bare TiN(100) versus amorphous SiO2 with 4.1 OH per nm², initial uptake of RuO4 after the inhibitor ethanethiol (100 Pa; a full layer wherever it stays), 10 Pa precursor partial pressure
functional: transition-state theory on optB88-vdW//r²SCAN+rVV10 (no better than guessing on published processes)
remark: r2SCAN+rVV10 missed its lab check on sticking probabilities; first steps on ideal surfaces, not a film's selectivity; one patch of a glass that a learned potential made; the limits are for a further step that takes 1 s or no time; the slab has a lower form; this approach missed its lab check on selectivity; uptake on TiN(100) is rough
lower end of the estimated range of log10 of the TiN(100) versus SiO2 uptake-rate ratio at 150 °C: 10.1
lower end of the estimated range of log10 of the TiN(100) versus SiO2 uptake-rate ratio at 250 °C: 9.0
lower end of the estimated range of log10 of the TiN(100) versus SiO2 uptake-rate ratio at 350 °C: 8.2
log10 of the TiN(100)/SiO2 uptake rate ratio, upper limit, at 150 °C: 22.2
log10 of the TiN(100)/SiO2 uptake rate ratio, upper limit, at 250 °C: 21.1
log10 of the TiN(100)/SiO2 uptake rate ratio, upper limit, at 350 °C: 20.3